Crystal  Space group  Functional  Partial DOS of Sr 4d states at E_F per eV and Sr atom  Partial DOS of Ir 5d states at E_F per eV and Ir atom  Partial DOS of Si 3p states at E_F per eV and Si atom
Ir₄SrSi₃  P4/mmm  r2SCAN  0.27  0.33  0.21